{"formula": "hafnium(IV) telluride", "sg": "P3̄c1, no. 165", "case": "temperature: 300", "xc": "Boltzmann equation in PET-MAD, on a structure that the potential relaxed and DFT didn't", "remark": "without scattering by electrons; metallic, and in good metals electrons carry most of the heat; the lattice part leaves out scattering by electrons, so may be too high", "average lattice thermal conductivity at room temperature from the Boltzmann transport equation with a machine-learned potential [W/m·K]": 3.24, "κL along the highest-κL direction (BTE, MLIP, 300 K) [W/m·K]": 4.56, "Boltzmann-transport lattice thermal conductivity κl along the poorest-conducting direction at room temperature from a machine-learned force field [W/m·K]": 0.60, "κL,max/κL,min at room temperature (MLIP, BTE)": 7.64, "MLIP-BTE average κ_lat at room temperature with no isotope scattering [W/m·K]": 3.30, "BTE-calculated a-axis lattice thermal conductivity κL at room temperature using a machine learning potential (MLP) [W/m·K]": 4.56}
{"formula": "Hf₂N₂Po", "sg": "P4₂/nmc, no. 137", "case": "temperature: 300", "xc": "Boltzmann equation in PET-MAD, on a structure that the potential relaxed and DFT didn't", "average lattice thermal conductivity at room temperature from the Boltzmann transport equation with a machine-learned potential [W/m·K]": 11.03, "κL along the highest-κL direction (BTE, MLIP, 300 K) [W/m·K]": 14.54, "Boltzmann-transport lattice thermal conductivity κl along the poorest-conducting direction at room temperature from a machine-learned force field [W/m·K]": 4.01, "κL,max/κL,min at room temperature (MLIP, BTE)": 3.63, "MLIP-BTE average κ_lat at room temperature with no isotope scattering [W/m·K]": 11.06, "mean frequency-normalised phonon linewidth at room temperature from MLIP-based Boltzmann transport [%]": 1.26}